First-principles data

rev-vdW-DF2 on r2SCAN+rVV10 geometries run on amorphous SnO2, one Ne atom, at one cell's bottleneck, in a ring of 5 Sn and 5 O atoms, centred 1.64 Å from the nearest atom of the undisturbed glass, closest contact Ne to O 2.19 Å (remark: not checked against measurements; a learned potential made the glass) finished: permeation barrier (highest point on the lowest-barrier path through the glass, relative to the free gas) = 2.95 eV, migration barrier from the lowest-energy site to the highest saddle point on the most favorable path through the glass = 2.23 eV
r2SCAN+rVV10 run on amorphous phase of Ta2O5, one Ne atom, at one cell's bottleneck, in a ring of 5 Ta and 5 O atoms, centred 1.82 Å from the nearest atom of the undisturbed glass, closest contact Ne to O 2.48 Å (remark: not checked against measurements; a learned potential made the glass; the top is approximate, as no saddle converged) finished: permeation barrier (highest point on the lowest-barrier path through the glass, relative to the free gas) = 0.42 eV, migration barrier from the lowest-energy site to the highest saddle point on the most favorable path through the glass = 0.56 eV, zero-point contribution to the permeation barrier = 0.03 eV
r2SCAN on r2SCAN+rVV10 geometries run on amorphous phase of GeS2, one Kr atom, at one cell's bottleneck, centred 2.36 Å from the nearest atom of the undisturbed glass, closest contact Kr to S 3.19 Å (remark: not checked against measurements; a learned potential made the glass; what the saddle joins is unconfirmed; the barrier is only a lower bound for its path) finished: permeation barrier (highest point on the lowest-barrier path through the glass, relative to the free gas) = 1.07 eV, migration barrier from the lowest-energy site to the highest saddle point on the most favorable path through the glass = 1.02 eV
rev-vdW-DF2 on r2SCAN+rVV10 geometries run on a-SiOₓ (x = 1.5, Si44O66 model), one Ar atom (remark: not checked against measurements; the glass is a bond-switching model; in some cells the top is approximate, as no saddle converged) finished: gas permeation barrier, taken as the maximum insertion energy along the easiest path through the glass with respect to the free gas (median of 5 supercells) = 1.31 eV, median migration energy Em of 5 model cells (deepest site to the peak of the lowest-barrier path across the glass) = 1.50 eV
rev-vdW-DF2 on r2SCAN+rVV10 geometries run on BSG dielectric containing four boron atoms per 15 silicon atoms (represented by Si30B8O72), one HF molecule, at one cell's bottleneck, in a ring of 6 Si, 2 B and 8 O atoms, centred 2.03 Å from the nearest atom of the undisturbed glass, closest contact H to O 1.54 Å (remark: not checked against measurements; the glass is a bond-switching model) finished: permeation barrier (highest point on the lowest-barrier path through the glass, relative to the free gas) = 0.22 eV, migration barrier from the lowest-energy site to the highest saddle point on the most favorable path through the glass = 0.70 eV
r2SCAN+rVV10 run on amorphous phase of HfAl2O5, one Ar atom, at one cell's bottleneck, in a ring of 4 Al, 1 Hf and 5 O atoms, centred 0.97 Å from the nearest atom of the undisturbed glass, closest contact Ar to Al 2.41 Å (remark: not checked against measurements; a learned potential made the glass; bonds of the glass change; a lower path may be missing) finished: permeation barrier (highest point on the lowest-barrier path through the glass, relative to the free gas) = 5.25 eV, migration barrier from the lowest-energy site to the highest saddle point on the most favorable path through the glass = 4.10 eV, zero-point contribution to the permeation barrier = 0.04 eV
rev-vdW-DF2 on r2SCAN+rVV10 geometries run on amorphous phase of Zr2Al2O7, one H2 molecule, at one cell's bottleneck, in a ring of 3 Al, 2 Zr and 5 O atoms, centred 1.17 Å from the nearest atom of the undisturbed glass, closest contact H to O 1.74 Å (remark: not checked against measurements; a learned potential made the glass; bonds of the glass change; for the intact gas, which may also react with the glass; a lower path may be missing) finished: permeation barrier (highest point on the lowest-barrier path through the glass, relative to the free gas) = 2.25 eV, migration barrier from the lowest-energy site to the highest saddle point on the most favorable path through the glass = 2.04 eV
r2SCAN+rVV10 run on amorphous phase of ZrSiO4, one H2 molecule, at one cell's bottleneck, in a ring of 5 Zr, 4 Si and 9 O atoms, centred 2.04 Å from the nearest atom of the undisturbed glass, closest contact H to O 2.17 Å (remark: not checked against measurements; a learned potential made the glass) finished: permeation barrier (highest point on the lowest-barrier path through the glass, relative to the free gas) = 0.67 eV, migration barrier from the lowest-energy site to the highest saddle point on the most favorable path through the glass = 0.76 eV, zero-point contribution to the permeation barrier = 0.15 eV
PBE0-D3(BJ) on r2SCAN+rVV10 geometries run on amorphous phase of La2Si2O7, one Ne atom, at one cell's bottleneck, in a ring of 3 La, 2 Si and 5 O atoms, centred 1.39 Å from the nearest atom of the undisturbed glass, closest contact Ne to O 2.40 Å (remark: not checked against measurements; a learned potential made the glass; bonds of the glass change; the energy may include a settling of the glass; the top is approximate, as no saddle converged) finished: permeation barrier (highest point on the lowest-barrier path through the glass, relative to the free gas) = 1.65 eV, migration barrier from the lowest-energy site to the highest saddle point on the most favorable path through the glass = 1.49 eV
PBE0-D3(BJ) on r2SCAN+rVV10 geometries run on hydrogen-free a-SiOC containing 9 at.% carbon (Si42C10O64 cell), one NO molecule, at one cell's bottleneck, in a ring of 8 Si, 1 C and 7 O atoms, centred 2.29 Å from the nearest atom of the undisturbed glass, closest contact O to O 2.50 Å (remark: not checked against measurements; the glass is a bond-switching model; the search can miss sites where the gas takes an electron or reacts; the barrier is only a lower bound for its path) finished: permeation barrier (highest point on the lowest-barrier path through the glass, relative to the free gas) = 0.55 eV, migration barrier from the lowest-energy site to the highest saddle point on the most favorable path through the glass = 0.88 eV
r2SCAN+rVV10 run on amorphous As2Se3, one N2 molecule (remark: not checked against measurements; a learned potential made the glass; in some cells one of the path's saddles is unconfirmed, so the barrier may be too low, or a lower path may be missing, or the top is approximate, as no saddle converged, or what the saddle joins is unconfirmed, or the barrier is only a lower bound for its path) finished: gas permeation barrier, taken as the maximum insertion energy along the easiest path through the glass with respect to the free gas (median of 5 supercells) = 0.95 eV, permeation activation energy EP including zero-point energy (highest point of the easiest path across the glass, gas-phase reference, 5-cell median) = 0.99 eV, median migration energy Em of 5 model cells (deepest site to the peak of the lowest-barrier path across the glass) = 1.01 eV, E_top − E_site for diffusion, ZPE included (highest point of the easiest path through the glass above the lowest-energy site, 5-cell median) = 1.01 eV
r2SCAN+rVV10 run on amorphous phase of Y2Si2O7, one He atom, at one cell's bottleneck, in a ring of 3 Y and 3 O atoms, centred 1.88 Å from the nearest atom of the undisturbed glass, closest contact He to O 2.09 Å (remark: not checked against measurements; a learned potential made the glass; bonds of the glass change) finished: permeation barrier (highest point on the lowest-barrier path through the glass, relative to the free gas) = 1.22 eV, migration barrier from the lowest-energy site to the highest saddle point on the most favorable path through the glass = 1.18 eV, zero-point contribution to the permeation barrier = 0.08 eV